At the optB86b-vdW level, a Ga dopant on a Cu site in delafossite AlCuO2 (R-3m, #166) (1 out of 7) (remark: doubtful: it includes the strain energy of another functional's geometry) shows an energy of substitution of 0.2 eV.